First-principles data

formula	case	functional	remark	molecular adsorption energy (negative if bound) [eV]
a-Si3N4 surface bearing 4.3 NH2 groups and 4.3 NH groups per nm²	MoCl5 adsorbed on a full inhibitor layer of acetic acid (bound by AcOH + NH2* → C2H3O2* + NH3; 4.3 per nm²), less one molecule per cell,, A = 1.16 nm² per cell	r2SCAN+rVV10	not checked against measurements; one patch of a glass that a learned potential made; the slab has a lower form	-1.32
amorphous SiO2 surface with an OH density of 4.1 nm⁻²	bis(cyclopentadienyl)dimethylhafnium adsorbed on a full inhibitor layer of acetic acid (bound by AcOH + OH* → C2H3O2* + H2O; 3.4 per nm²), less one molecule per cell,, A = 1.45 nm² per cell	rev-vdW-DF2//r2SCAN+rVV10	not checked against measurements; one patch of a glass that a learned potential made; the slab has a lower form	-0.69